Calculated properties

When triclinic RhBi2 is calculated with r2SCAN+rVV10, the ρ_calc is 11.34 g/cm³, the decomposition energy (negative if stable) is 20 meV atom⁻¹, the cohesive energy per atom is 3.85 eV atom⁻¹ and the electronic density of states at the Fermi level N(EF) is 0.18 per eV per atom. When RhBi2 (β) is measured, the density is 11.6 g/cm³ (pycnometric).
We ran r2SCAN+D4 on tantalum metal (Im-3m) and found that its ρ_calc is 16.71 g/cm³ and its electronic density of states at the Fermi level N(EF) is 1.22 per eV per atom. When it is measured, the density is 16.65 g/cm³ (bcc).
When Tl2Ba3O6 (I4/mmm) is calculated with r2SCAN, the ρ_calc is 7.50 g/cm³, the decomposition energy (negative if stable) is 7 meV atom⁻¹ and the cohesive energy per atom is 4.43 eV atom⁻¹.
We ran r2SCAN on Ca4OF6 (P42/nmc) and found that its ρ_calc is 3.05 g/cm³, its decomposition energy (negative if stable) is 26 meV atom⁻¹ and its cohesive energy per atom is 5.53 eV atom⁻¹.
When AlAsO3 (R-3) is calculated with optB86b-vdW, the ρ_calc is 3.95 g/cm³ and the decomposition energy (negative if stable) is 5 meV atom⁻¹.
When MnPd3Cu4 (Im-3m) is calculated with r2SCAN, the ρ_calc is 9.86 g/cm³, the decomposition energy (negative if stable) is 80 meV atom⁻¹, the cohesive energy per atom is 4.04 eV atom⁻¹ and the electronic density of states at the Fermi level N(EF) is 0.31 per eV per atom.
When Mg2Ni3O8 (C2/m) is calculated with r2SCAN+U, the ρ_calc is 4.68 g/cm³ and the decomposition energy (negative if stable) is 74 meV atom⁻¹.
When Ce2Mg2Zn15 (R-3m) is calculated with r2SCAN, the ρ_calc is 6.89 g/cm³, the decomposition energy (negative if stable) is 2 meV atom⁻¹, the cohesive energy per atom is 2.03 eV atom⁻¹ and the electronic density of states at the Fermi level N(EF) is 0.29 per eV per atom.
We ran r2SCAN+rVV10 on KLa5Se8 (I-4) and found that its ρ_calc is 5.97 g/cm³, its decomposition energy (negative if stable) is -10 meV atom⁻¹ and its cohesive energy per atom is 5.40 eV atom⁻¹.
We ran r2SCAN on HfZr5C5 (C2/m) and found that its ρ_calc is 7.41 g/cm³, its decomposition energy (negative if stable) is 51 meV atom⁻¹, its cohesive energy per atom is 7.56 eV atom⁻¹ and its electronic density of states at the Fermi level N(EF) is 0.32 per eV per atom.
We ran r2SCAN on GaNbO3 (C2/m) and found that its ρ_calc is 4.10 g/cm³, its decomposition energy (negative if stable) is 174 meV atom⁻¹ and its cohesive energy per atom is 5.77 eV atom⁻¹.
When Na2CdTe2 (Ibam) is calculated with r2SCAN, the ρ_calc is 4.35 g/cm³, the decomposition energy (negative if stable) is 27 meV atom⁻¹ and the cohesive energy per atom is 2.44 eV atom⁻¹.
We ran r2SCAN on K3InP2 (Ibam) and found that its ρ_calc is 2.58 g/cm³, its decomposition energy (negative if stable) is -23 meV atom⁻¹ and its cohesive energy per atom is 2.49 eV atom⁻¹. Measurements on K3InP2 (Ibam) find a density of 2.58 g/cm³ (orthorhombic, X-ray density).
We ran r2SCAN on Sr2ZnGe2O7 melilite and found that its ρ_calc is 4.67 g/cm³, its decomposition energy (negative if stable) is -19 meV atom⁻¹ and its cohesive energy per atom is 5.12 eV atom⁻¹.
We ran r2SCAN on Ba2InIrO6 (P-3m1) and found that its ρ_calc is 7.77 g/cm³, its decomposition energy (negative if stable) is 20 meV atom⁻¹, its cohesive energy per atom is 5.11 eV atom⁻¹ and its electronic density of states at the Fermi level N(EF) is 0.11 per eV per atom.
When Y2Ir2Cu (Immm) is calculated with r2SCAN, the ρ_calc is 10.66 g/cm³, the decomposition energy (negative if stable) is -9 meV atom⁻¹, the cohesive energy per atom is 5.99 eV atom⁻¹ and the electronic density of states at the Fermi level N(EF) is 0.56 per eV per atom.